Computed values

CsRb$_{3}$Cd$_{2}$Sn$_{2}$Te$_{8}$ (space group P222, orthorhombic); DFT-PBEsol; volume per atom: 35.8 A^3/atom
Mn$_{5}$FeGeGa (space group Amm2, orthorhombic); SevenNet-0 (machine-learned potential); volume per atom: 11.9 A^3/atom
Rh$_{4}$InSn$_{6}$ (space group I$\bar{4}$2m, tetragonal); MACE-MPA-0 (machine-learned potential); volume per atom: 21.4 A^3/atom
Pb$_{4}$SnSSe$_{4}$ (space group C2/m, monoclinic); PET-OMAD-S (machine-learned potential); volume per atom: 27.5 A^3/atom
MgZn$_{2}$S$_{3}$ (space group Imm2, orthorhombic); DFT-PBEsol; volume per atom: 20.3 A^3/atom
Y$_{4}$Cd$_{2}$MgZnAs$_{4}$O$_{4}$ (space group I$\bar{4}$2m, tetragonal); DFT-r2SCAN; volume per atom: 18.4 A^3/atom
ordered PbS$_{0.25}$Te$_{0.75}$ (space group C2/m, monoclinic); GFN1-xTB (tight binding); volume per atom: 28.2 A^3/atom
LiCaMgSiN$_{3}$ (space group C2/m, monoclinic); DFT-PBEsol; volume per atom: 11.5 A^3/atom
La$_{2}$Au$_{3}$AgAl$_{4}$ (space group P$\bar{4}$m2, tetragonal); SevenNet-0 (machine-learned potential); volume per atom: 21.1 A^3/atom
Ti$_{2}$Ir$_{2}$SiGe (space group P$\bar{6}$m2, hexagonal); vdW-DF-cx; volume per atom: 14.6 A^3/atom
Tl2O6BrCl (space group R3m); DFT-HSE06; volume per atom: 19.3 A^3/atom
RhPt$_{2}$Sn$_{4}$ (space group C2/m, monoclinic); PET-OMat-S (machine-learned potential); volume per atom: 21.5 A^3/atom
TaNb$_{4}$CN$_{4}$ (space group I4mm, tetragonal); DFT-r2SCAN; volume per atom: 10.9 A^3/atom
Sc4CS3 (space group Cmmm); DFT-r2SCAN; volume per atom: 16.6 A^3/atom
CaRuIrSi2 (space group I-4m2); r2SCAN+SOC; volume per atom: 16.8 A^3/atom
MnFe$_{5}$PtNi (space group Amm2, orthorhombic); DFT-r2SCAN; volume per atom: 12.5 A^3/atom
In4Ga (space group P-1); DFT-HSE06; volume per atom: 25.2 A^3/atom
SrSnS$_{3}$ (space group R$\bar{3}$, rhombohedral); DFT-HSE06; volume per atom: 25.8 A^3/atom
LaAu$_{2}$ZnAl$_{2}$ (space group P$\bar{3}$m1, trigonal); SevenNet-l3i5 (machine-learned potential); volume per atom: 20.2 A^3/atom
Nb2Sn (space group I4/mmm); r2SCAN+SOC; volume per atom: 19.1 A^3/atom
rock-salt NpTe; DFT-PBEsol; volume per atom: 28.4 A^3/atom
CaPb$_{2}$O$_{5}$ (space group P$\bar{1}$, triclinic); DFT-r2SCAN; volume per atom: 14.8 A^3/atom
Hf$_{5}$NbIn$_{2}$ (space group I4/mmm, tetragonal); PET-OMAD-S (machine-learned potential); volume per atom: 21.1 A^3/atom
ordered HfSe$_{0.5}$Te$_{1.5}$ (space group Pm, monoclinic); rVV10; volume per atom: 30.2 A^3/atom